Within r2SCAN+rVV10, the reaction AlHMe2 → AlC2H6* + H* (AlHMe2 = hydridodimethylaluminium) on amorphous SiO₂ surface bearing 4.1 OH groups per nm² (simulation cell cross-section 1.45 nm²) (remark: one patch of a glass that a learned potential made; the slab has a lower form) is found to have a length of the new H-Si bond in the product of 1.47 Å.